Simulation summary

We ran r2SCAN+rVV10 on a Cl atom (in CH3Cl2Si; bonded to Si, and to Hf of the surface; one of 2 alike) of reacted SiMeCl3 (split into CH3Cl2Si (on Hf and O) and Cl (on Hf)) on clean monoclinic HfO2(-111) slab (coverage 0.76 per nm²) (remark: other products may be lower) and found that its chlorine–silicon bond length is 2.09 Å, its Cl(adsorbate)-Hf(surface) bond distance is 3.00 Å and its height h above the top non-H atom of the adsorbate-free slab is 1.7 Å.